Simulation summary

| Compound | Functional | Remark | Dissociation energy D_0 [eV] |
|---|---|---|---|
| gas-phase dissociation TiH4⁺ (rearranged) → TiH3⁺ (rearranged) + H | ωB97M-V//ωB97X-D3(BJ) | not checked against measurements; unsure, as CCSD(T) disagrees; spin-contaminated | 2.05 |
| gas-phase dissociation Mg(vinyl)Cl⁺ → MgCl⁺ + C2H3 | ωB97M-V//ωB97X-D3(BJ) | not checked against measurements | 1.75 |